First-principles data

Zn at the Ag position (Zn_Ag) in chalcopyrite InAgS2 (25% Zn substitution) was studied in PBE, where its calculated HOMO-LUMO gap equals 0.000 eV.